Calculated properties

1. C22H22O4 (P-1): r2SCAN+rVV10 ⟨V$_{Bader}$⟩(C) 9.8 Å3, ⟨V$_{Bader}$⟩(H) 6.3 Å3, ⟨V$_{Bader}$⟩(O) 15.6 Å3
2. Sc$_{12}$In$_3$Al (P4/mmm): r2SCAN meta-GGA ⟨V$_{Bader}$⟩(Sc) 16.5 Å3, ⟨V$_{Bader}$⟩(In) 40.2 Å3, ⟨V$_{Bader}$⟩(Al) 37.6 Å3
3. Sc3Co7Ga2 (R-3m): r2SCAN meta-GGA ⟨V$_{Bader}$⟩(Sc) 10.9 Å3, ⟨V$_{Bader}$⟩(Co) 14.8 Å3, ⟨V$_{Bader}$⟩(Ga) 14.5 Å3
4. BaYb$_2$Sb$_2$ (P-3m1): r2SCAN+rVV10 ⟨V$_{Bader}$⟩(Ba) 30.9 Å3, ⟨V$_{Bader}$⟩(Yb) 22.0 Å3, ⟨V$_{Bader}$⟩(Sb) 56.7 Å3
5. Pt3CuB (No. 12): r2SCAN meta-GGA ⟨V$_{Bader}$⟩(Pt) 17.0 Å3, ⟨V$_{Bader}$⟩(Cu) 12.5 Å3, ⟨V$_{Bader}$⟩(B) 5.7 Å3
6. Pd$_6$Al$_2$Ge (P4$_2$/mnm): r2SCAN meta-GGA ⟨V$_{Bader}$⟩(Pd) 17.6 Å3, ⟨V$_{Bader}$⟩(Al) 6.7 Å3, ⟨V$_{Bader}$⟩(Ge) 12.0 Å3
7. C$_{14}$H$_{12}$CoN$_8$ (P-1): r2SCAN+rVV10 ⟨V$_{Bader}$⟩(Co) 11.0 Å3, ⟨V$_{Bader}$⟩(C) 9.5 Å3, ⟨V$_{Bader}$⟩(N) 14.3 Å3, ⟨V$_{Bader}$⟩(H) 6.1 Å3
8. RbMnCl$_2$F (P4/mmm): r2SCAN+U ⟨V$_{Bader}$⟩(Rb) 25.7 Å3, ⟨V$_{Bader}$⟩(Mn) 11.1 Å3, ⟨V$_{Bader}$⟩(Cl) 29.4 Å3, ⟨V$_{Bader}$⟩(F) 16.4 Å3
9. FeZr$_2$S$_4$ (Cm): r2SCAN meta-GGA ⟨V$_{Bader}$⟩(Fe) 12.4 Å3, ⟨V$_{Bader}$⟩(Zr) 12.8 Å3, ⟨V$_{Bader}$⟩(S) 25.4 Å3
10. GdScO$_2$ (R-3m): r2SCAN meta-GGA ⟨V$_{Bader}$⟩(Gd) 15.1 Å3, ⟨V$_{Bader}$⟩(Sc) 24.1 Å3, ⟨V$_{Bader}$⟩(O) 15.2 Å3
11. FePd$_6$Bi (Fm-3m): r2SCAN meta-GGA ⟨V$_{Bader}$⟩(Fe) 12.0 Å3, ⟨V$_{Bader}$⟩(Pd) 16.2 Å3, ⟨V$_{Bader}$⟩(Bi) 17.1 Å3
12. CrFe2Co (P4/mmm): r2SCAN meta-GGA ⟨V$_{Bader}$⟩(Cr) 10.6 Å3, ⟨V$_{Bader}$⟩(Fe) 11.9 Å3, ⟨V$_{Bader}$⟩(Co) 12.5 Å3
13. Sn$_3$Te$_2$Se (P-3m1): r2SCAN+rVV10 ⟨V$_{Bader}$⟩(Sn) 25.0 Å3, ⟨V$_{Bader}$⟩(Te) 37.0 Å3, ⟨V$_{Bader}$⟩(Se) 30.4 Å3
14. η-carbide W$_4$Ni$_2$C: r2SCAN meta-GGA ⟨V$_{Bader}$⟩(W) 14.2 Å3, ⟨V$_{Bader}$⟩(Ni) 11.3 Å3, ⟨V$_{Bader}$⟩(C) 9.4 Å3
15. Rb2NpSi3O9 (P63/m): r2SCAN+U ⟨V$_{Bader}$⟩(Rb) 27.1 Å3, ⟨V$_{Bader}$⟩(Np) 16.6 Å3, ⟨V$_{Bader}$⟩(Si) 2.8 Å3, ⟨V$_{Bader}$⟩(O) 17.6 Å3
16. ScGaTe$_3$ (Pnma): r2SCAN+rVV10 ⟨V$_{Bader}$⟩(Sc) 11.8 Å3, ⟨V$_{Bader}$⟩(Ga) 17.6 Å3, ⟨V$_{Bader}$⟩(Te) 42.6 Å3